DFT results

Ge2Sb2Te [R-3m, #166] by r²SCAN+rVV10 => ΔH_f 0.12 eV per atom
Ag2Te [P21/c, #14] by DFT-HSE06 => ΔH_f -0.15 eV per atom [experimental value: formation enthalpy = -36 kJ/mol, or -0.124 eV/atom (monoclinic, 298 K)]
LuNiIrB [P3212] by DFT-PBE => ΔH_f -0.67 eV per atom
YNbN2 [P63/mmc, #194] by r²SCAN+rVV10 => ΔH_f -1.73 eV per atom
1T-NbTe2 [P-3m1, #164] by vdW-DF3-opt2 => ΔH_f -0.42 eV per atom
Tl2PdBr3F [Amm2, #38] by r²SCAN+rVV10 => ΔH_f -0.97 eV per atom
Li2TmCuO4 [C2/m, #12] by DFT-r2SCAN => ΔH_f -2.20 eV per atom
Cu3Te2Se [Pmm2, #25] by r²SCAN+rVV10 => ΔH_f -0.09 eV per atom
RbB2F7 [P-421m, #113] by r²SCAN+rVV10 => ΔH_f -3.17 eV per atom
CsZnSb [P-6m2, #187] by r²SCAN+rVV10 => ΔH_f -0.51 eV per atom
LaSeF [P63/mmc, #194] by DFT-r2SCAN => ΔH_f -3.35 eV per atom
Ti2Nb8Cu [I4/mmm, #139] by DFT-r2SCAN => ΔH_f -0.01 eV per atom
CuMg2IBr4 [P21/m] by r²SCAN+rVV10 => ΔH_f -1.30 eV per atom
LiTlBi2 [P4/mmm, #123] by r²SCAN+rVV10 => ΔH_f -0.20 eV per atom
LiPbO(OH) [Pmn21, #31] by rev-vdW-DF2 => ΔH_f -1.45 eV per atom
Li2CdPd2O4 [C2/m, #12] by DFT-r2SCAN => ΔH_f -1.18 eV per atom